Simulation summary

[DFT (PBE)] Li2Pb2Mg2O5 (P-3m1) (remark: doubtful): electron effective mass = 0.48 m0